PBEsol on HSE06 geometries run on HfO₂ (hafnium(IV) oxide) (Pca2₁, No. 29), Hᵢ-Hᵢ pair, charge +1, spin 1/2, about C1 symmetry, nucleus: H with 1 O at 0.97 Å and 2 Hf at 2.44 to 2.45 Å, part of the defect, 2.9 Å from the atom with the most spin (remark: this charge is never the stable one; the electron may be partly the host's own) finished: isotropic ¹H hyperfine coupling a = -0.17 MHz, axial ¹H hyperfine coupling b (A∥ = a + 2b) = 1.82 MHz, net spin on the atom (in its Voronoi cell) = 0.003 electrons